Simulation summary

In the lab, unstrained SiC (4H, P63mc) shows an electron mass of 0.4 m_e (per valley with 3 valleys, used for Richardson constant on (0001)). With LDA, we obtain for 4H-silicon carbide ((0001) biaxial strain, ε = +1.5%) a conduction-band effective mass of 0.35 m_e.
With revPBE, we obtain for CsSnClI2 (space group Pmmm, orthorhombic) (uniaxial [010] strain of -1%) a conduction-band effective mass of 0.80 m_e.
Calculations on KLaTi2O6 (space group P4/mmm, tetragonal) (+2.4% [100]/[001] shear strain) with TPSS yield a conduction-band effective mass of 0.61 m_e.
Calculations on GaNbC2 (space group P63mc) with r2SCAN yield a conduction-band effective mass of 0.47 m_e.
With PBE, we obtain for ScInGa2O6 (space group R3, rhombohedral) (uniaxial [1-100] strain of -3.6%) a conduction-band effective mass of 0.31 m_e.
Calculations on W4S3Se4Te (space group Cm) (-0.8% uniaxial strain along [010]) with rev-vdW-DF2 (remark: doubtful) yield a conduction-band effective mass of 0.53 m_e.
With r2SCAN, we obtain for BaAlBO3F2 (space group P-62c, hexagonal) (uniaxial [0001] strain of +1.5%) a conduction-band effective mass of 0.46 m_e.
Calculations on ordered In0.25Ga0.75P (space group Cm, monoclinic) ((100) biaxial strain, ε = +3.6%) with LDA yield a conduction-band effective mass of 0.10 m_e.
Calculations on Sr3ReH7 (space group P6_3/mmc, hexagonal) (uniaxial [0001] strain of -1.5%) with PBEsol yield a conduction-band effective mass of 0.93 m_e.
With LDA, we obtain for ordered Mg0.75Cd0.25S (space group P-43m, cubic) ((111) biaxial strain, ε = -1.5%) a conduction-band effective mass of 0.22 m_e.
With PBEsol, we obtain for Y2InGaO6 (space group R3, rhombohedral) a conduction-band effective mass of 0.38 m_e.
With revPBE, we obtain for TaNbV2O10 (space group Pm, monoclinic) (+2% uniaxial deformation along [010], cell otherwise fixed) a conduction-band effective mass of 2.39 m_e.
Experiment gives CdSe (P63mc) an electron mass of 0.13 m_e (at Γ). With r2SCAN, we obtain for hexagonal cadmium selenide a conduction-band effective mass of 0.10 m_e.
Calculations on MgZnNBr (space group R3m) with LDA yield a conduction-band effective mass of 0.15 m_e.
With PBE, we obtain for Ba2TiSnO6 (space group Pmm2, orthorhombic) a conduction-band effective mass of 0.36 m_e.
Measurements on unstrained BaTiO3 (P4mm) find an electron mass of 6.5 m_e. With PBE, we obtain for tetragonal barium titanium oxide (space group P4mm, tetragonal) ((110) biaxial strain, ε = +1.2%) (remark: doubtful) a conduction-band effective mass of 0.68 m_e.